Simulation summary

Within PBEsol, MgZnIn4O8 in R3m (remark: doubtful) is found to have a hole mass (harmonic mean over directions) of 1.454 m_e.
Within PBEsol, corundum-type Ir2O3 is found to have an elastic constant C13 of 228.9 GPa, an elastic constant C33 of 289.1 GPa, an elastic constant C44 of 167.0 GPa, a Poisson's ratio (Hill average) of 0.345, a longitudinal speed of sound in a polycrystal of 5.463 km/s and a transverse speed of sound in a polycrystal of 2.657 km/s.